Calculated properties

Sc3HfTe4 [P-3m1], (10-12) surface / r²SCAN / surface energy: 0.56 J/m2
MnAg4 [I4/m], transition: Curie / r2SCAN linear response, Monte Carlo / Curie temperature by linear response: 400 K
Cu(BF4)F [P21/c] / r2SCAN, with HSE06's ε∞ / highest vibration at Γ, with the longitudinal shift: 1254 cm⁻¹ / total width of the hyperbolic ranges: 481 cm⁻¹
wolframite-type magnesium molybdate / HSE06 / static permittivity: 14.8; vs measured: MgMoO4 (C2/m): static permittivity 7.07 (ceramic, microwave frequency)
3R-tungsten diselenide [R3m] / r2SCAN+rVV10 / computed least direct gap: 1.70 eV; vs measured: WSe2 (2H, P63/mmc): smallest direct gap 1.73 eV
LiMnAlF6 [P321], temperature: 300 / r2SCAN+U (remark: without scattering by spins) / lattice thermal conductivity in its best direction at 300 K by the Boltzmann equation in r2SCAN+U: 3.19 W/(m K) / mean lattice thermal conductivity with one isotope of each element at 300 K by the Boltzmann equation in r2SCAN+U: 2.99 W/(m K) / lattice thermal conductivity along a at 300 K by the Boltzmann equation in r2SCAN+U: 2.88 W/(m K) / lattice thermal conductivity along b at 300 K by the Boltzmann equation in r2SCAN+U: 2.88 W/(m K) / lattice thermal conductivity along c at 300 K by the Boltzmann equation in r2SCAN+U: 3.19 W/(m K)
Sb4O4BrF3(001) surface [P21/m] / r2SCAN+rVV10 / ionization energy: 6.02 eV
Sn2TaMoO6 [Fm-3m] / r2SCAN+U / largest atomic moment: 1.63 μB / magnetisation: 0.00 T / lead of parallel spins over the best other order: -57 meV per magnetic atom
Be3V2O8 [R3] / r²SCAN / volume: 10.7 Å³/atom
Zn3Al [R-3m] / r²SCAN / root-mean-square Fermi velocity: 13.55 10⁵ m/s / plasma frequency along a: 9.60 eV / plasma frequency along b: 9.60 eV / plasma frequency along c: 9.47 eV
Sc4O3 [I4/mmm], treated as non-magnetic / r²SCAN / energy of formation: -2.67 eV/atom
Ag2CuAsSe2S2 [Pmn21] / r2SCAN+rVV10 / volume: 21.7 Å³/atom
NaFe2As2 [I4/mmm], double counting: fixed, bands: r2scan, kelvin: 600, wavelength: 5000 / r2SCAN+DMFT at 600 K with no U on the anions and a fixed double counting, paramagnetic, from the conductivity under 0.5 eV / plasma energy of the conductivity under 0.5 eV by DMFT: 2.63 eV
NiAs-type NiTe [P63/mmc] / r²SCAN / energy of formation: -0.15 eV/atom; vs measured: formation enthalpy -0.185 eV/atom (NiAs type, 298 K)
Pb4Sn2TaAsO13 [C2] / r2SCANh / net moment: 0.00 μB/atom
Zn2TeS [Cm] / r2SCAN+rVV10 / net moment: 0.00 μB/atom